{"compound": "cassiterite (SnO₂)", "system": "La_Sn", "method": "r2SCAN with HSE06 band edges + a polaron self-interaction correction", "remark": "such peaks were too low in GaN; this method missed its lab check on levels", "luminescence peak if a centre of charge 0 captures an electron radiatively [eV]": 0.82}
{"compound": "3C-SiC", "system": "Pb_C", "method": "r2SCAN with HSE06 band edges", "remark": "such peaks were too low in GaN", "emission peak energy for radiative hole capture in charge state 0 [eV]": 0.97}
{"compound": "ZrO₂", "space_group": "P4₂/nmc", "system": "Taᵢ", "method": "r2SCAN with HSE06 band edges", "remark": "a lower state may be missing; an unsure finite-size correction; such peaks were too low in GaN", "emission peak energy for radiative hole capture in charge state +3 [eV]": 2.67}
{"compound": "ordered Ge₀.₂₅Si₀.₇₅", "space_group": "P4̄m2", "system": "La_Si, ordered alloy, 2g site coordinated by 2 Si and 2 Ge, mean distance 2.38 Å", "method": "r2SCAN with HSE06 band edges", "remark": "a charge may not be stable; such peaks were too low in GaN; this method missed its lab check on levels", "emission peak energy for radiative hole capture in charge state -1 [eV]": 0.44}
{"compound": "wurtzite ZnO", "system": "Nᵢ", "method": "r2SCAN with HSE06 band edges", "remark": "a lower state may be missing; such peaks were too low in GaN", "emission peak energy for radiative hole capture in charge state 0 [eV]": 1.13}
{"compound": "alpha-TeO₂", "system": "N_O", "method": "r2SCAN with HSE06 band edges", "remark": "such peaks were too low in GaN; this method missed its lab check on levels", "luminescence peak if a centre of charge 0 captures an electron radiatively [eV]": 1.83}
{"compound": "beta-Ga₂O₃", "system": "As_Ga, 4i Wyckoff site, 6 O neighbours, mean distance 2.00 Å", "method": "r2SCAN with HSE06 band edges", "remark": "such peaks were too low in GaN", "emission peak energy for radiative hole capture in charge state 0 [eV]": 1.62}
{"compound": "Pb₂ZrTiO₆", "space_group": "R3m", "system": "Niᵢ", "method": "r2SCAN with HSE06 band edges", "remark": "a lower state may be missing; such peaks were too low in GaN", "emission peak energy for radiative hole capture in charge state +1 [eV]": 0.98}
{"compound": "zinc-blende GeSi", "space_group": "F-43m", "system": "W on Ge's site", "method": "r2SCAN with HSE06 band edges", "remark": "such peaks were too low in GaN", "emission peak energy for radiative hole capture in charge state -1 [eV]": 0.71}
{"compound": "α-quartz SiO2", "space_group": "P3221", "system": "Sb on Si's site", "method": "r2SCAN with HSE06 band edges", "remark": "such peaks were too low in GaN; this method missed its lab check on levels", "emission peak energy for radiative hole capture in charge state -1 [eV]": 2.60}
{"compound": "B3 AlAs", "system": "Ti_Al", "method": "r2SCAN with HSE06 band edges", "remark": "such peaks were too low in GaN; this method missed its lab check on levels", "luminescence peak if a centre of charge +1 captures an electron radiatively [eV]": 0.92}
{"compound": "MgAl2O4 spinel", "space_group": "Fd-3m", "system": "Na on Al's site", "method": "r2SCAN with HSE06 band edges + a polaron self-interaction correction", "remark": "such peaks were too low in GaN", "luminescence peak if a centre of charge -1 captures an electron radiatively [eV]": 3.30}
{"compound": "cubic BN", "system": "Co_B", "method": "r2SCAN with HSE06 band edges", "remark": "such peaks were too low in GaN; this method missed its lab check on levels", "luminescence peak if a centre of charge 0 captures an electron radiatively [eV]": 2.67}
{"compound": "YAG (Y₃Al₅O₁₂)", "system": "Sb_Al, at the 16a Wyckoff position with 6 O nearest neighbours, average distance 1.92 Å", "method": "r2SCAN with HSE06 band edges", "remark": "such peaks were too low in GaN", "emission peak energy for radiative hole capture in charge state 0 [eV]": 2.59}
{"compound": "2H-WSe₂", "system": "Ba_W", "method": "r2SCAN+rVV10 with HSE06 band edges", "remark": "such peaks were too low in GaN", "emission peak energy for radiative hole capture in charge state -2 [eV]": 0.97}
{"compound": "HfZrO4", "space_group": "P21", "system": "interstitial Cu, an ordered alloy", "method": "r2SCAN with HSE06 band edges", "remark": "a lower state may be missing; the carriers may be the host's own; such peaks were too low in GaN", "luminescence peak if a centre of charge +2 captures an electron radiatively [eV]": 2.64}
{"compound": "Si2ON2", "space_group": "Cmc21", "system": "Mn on Si's site", "method": "r2SCAN with HSE06 band edges", "remark": "such peaks were too low in GaN; this method missed its lab check on levels", "luminescence peak if a centre of charge 0 captures an electron radiatively [eV]": 3.02}
{"compound": "monoclinic As₂Te₃", "system": "W_As, 4i Wyckoff site, 6 Te neighbours, mean distance 2.87 Å", "method": "r2SCAN+rVV10 with HSE06 band edges", "remark": "a charge may not be stable; such peaks were too low in GaN; this method missed its lab check on levels", "luminescence peak if a centre of charge +2 captures an electron radiatively [eV]": 0.47}
{"compound": "sphalerite ZnTe", "system": "Cl_Te", "method": "r2SCAN+rVV10 with HSE06 band edges", "remark": "such peaks were too low in GaN; this method missed its lab check on levels", "emission peak energy for radiative hole capture in charge state -1 [eV]": 0.80}
{"compound": "cubic CeO₂", "system": "Cᵢ", "method": "r2SCAN with HSE06 band edges", "remark": "a lower state may be missing; such peaks were too low in GaN", "emission peak energy for radiative hole capture in charge state +3 [eV]": 1.88}
{"compound": "beta-Si₃N₄", "system": "Alᵢ", "method": "r2SCAN with HSE06 band edges", "remark": "a lower state may be missing; the guest may have taken a host atom's site; such peaks were too low in GaN", "emission peak energy for radiative hole capture in charge state 0 [eV]": 2.14}
{"compound": "LiNbO3-type LiTaO₃", "system": "As_O", "method": "r2SCAN with HSE06 band edges", "remark": "such peaks were too low in GaN; this method missed its lab check on levels", "emission peak energy for radiative hole capture in charge state -1 [eV]": 2.81}
{"compound": "ordered Ga₀.₁₂₅Al₀.₈₇₅N", "space_group": "Cm", "system": "Cᵢ, alloy with an ordered atomic arrangement", "method": "r2SCAN with HSE06 band edges", "remark": "a lower state may be missing; such peaks were too low in GaN", "emission peak energy for radiative hole capture in charge state 0 [eV]": 1.81}
{"compound": "2H-WS₂", "space_group": "P6₃/mmc", "system": "H_S", "method": "r2SCAN+rVV10 with HSE06 band edges", "remark": "such peaks were too low in GaN; this method missed its lab check on levels", "emission peak energy for radiative hole capture in charge state -1 [eV]": 0.87}
{"compound": "hafnon (HfSiO₄)", "system": "S_O", "method": "r2SCAN with HSE06 band edges", "remark": "an unsure finite-size correction; such peaks were too low in GaN", "luminescence peak if a centre of charge +4 captures an electron radiatively [eV]": 2.68}
{"compound": "diamond cubic Si", "space_group": "Fd3̄m", "system": "Br_Si", "method": "r2SCAN with HSE06 band edges", "remark": "a charge may not be stable; such peaks were too low in GaN", "luminescence peak if a centre of charge +2 captures an electron radiatively [eV]": 0.85}
{"compound": "HfO2", "space_group": "Pca21", "system": "interstitial P", "method": "r2SCAN with HSE06 band edges", "remark": "a lower state may be missing; such peaks were too low in GaN", "emission peak energy for radiative hole capture in charge state -1 [eV]": 1.94}
{"compound": "zinc-blende AlP", "system": "Ruᵢ", "method": "r2SCAN with HSE06 band edges", "remark": "a lower state may be missing; such peaks were too low in GaN", "luminescence peak if a centre of charge +2 captures an electron radiatively [eV]": 1.12}
{"compound": "wurtzite AlN", "space_group": "P63mc", "system": "Fe on Al's site", "method": "r2SCAN with HSE06 band edges", "remark": "such peaks were too low in GaN; this method missed its lab check on levels", "emission peak energy for radiative hole capture in charge state -1 [eV]": 3.10}
{"compound": "rutile MgF₂", "system": "Pᵢ", "method": "r2SCAN with HSE06 band edges", "remark": "a lower state may be missing; an unsure finite-size correction; such peaks were too low in GaN", "luminescence peak if a centre of charge +2 captures an electron radiatively [eV]": 2.48}
{"compound": "zinc-blende BP", "system": "Ni_B", "method": "r2SCAN with HSE06 band edges", "remark": "such peaks were too low in GaN; this method missed its lab check on levels", "emission peak energy for radiative hole capture in charge state -1 [eV]": 1.19}
{"compound": "orthorhombic YF₃", "space_group": "Pnma", "system": "Sn_Y", "method": "r2SCAN with HSE06 band edges", "remark": "such peaks were too low in GaN; this method missed its lab check on levels", "emission peak energy for radiative hole capture in charge state 0 [eV]": 3.14}